[r2SCAN ΔSCF on r2SCAN+rVV10 geometries] α-cristobalite SiO2 (101) with a trimethylsiloxy grafting density of 2.4 nm⁻² and a surface OH density of 2.4 nm⁻², N atom (in a molecule with no bond to the surface; bonded to H, C and N; donating an H bond to O) of intact adsorbed 1,2,4-triazole, surface coverage 0.61 nm⁻² (remark: not checked against measurements; one of several forms of this termination): core-level N 1s binding-energy shift (relative to N bonded to H, C and N in gaseous triazole) = -1.39 eV, initial-state part of the N 1s shift (relative to N bonded to H, C and N in gaseous triazole) = -0.28 eV, final-state (screening) part of the N 1s shift (relative to N bonded to H, C and N in gaseous triazole) = -1.11 eV
[HSE06 ΔSCF on r2SCAN geometries] 2H-aluminum nitride, Sc-on-Al substitution paired with a Be-on-Al substitution, charge -1, atom: N with 1 Be at 1.78 Å, 2 Al at 1.84 Å and 1 Sc at 2.01 Å, 1.8 Å from the defect (remark: such values missed their lab check): N 1s BE shift vs. pristine crystal = -1.36 eV
[PBEsol ΔSCF on r2SCAN+rVV10 geometries] monoclinic ZrO2(-111) hydroxylated to 4.5 bridged OH groups/nm², N atom (bonded to C and N, and to Zr of the surface) of intact adsorbed 1,2,4-triazole, surface coverage 0.75 nm⁻² (remark: not checked against measurements): core-level N 1s binding-energy shift (relative to N bonded to C and N in gaseous triazole) = -0.75 eV
[PBEsol ΔSCF on HSE06 geometries] polar-oriented GaN with Si3N4 overlayers, N atom (bonded to 2 Si at 1.73 to 1.75 Å and 1 Ga at 1.94 Å; 0.0 Å from the defect's centre; 1.2 Å into the amorphous Si3N4 from the interface at the Ga face (0001) of GaN) at an N dangling bond (backed by two Si and one Ga) (charge -1; 1.2 Å into the amorphous Si3N4 from the interface at the Ga face (0001) of GaN) in a stack (remark: atoms' shifts narrowly missed their lab check; one small model of the interface): N 1s chemical shift relative to the same atom in the absence of the defect = -2.32 eV, contribution of initial-state effects to the nitrogen 1s XPS shift compared with the same atom without the defect = -2.09 eV, contribution of final-state screening to the nitrogen 1s XPS shift compared with the same atom without the defect = -0.23 eV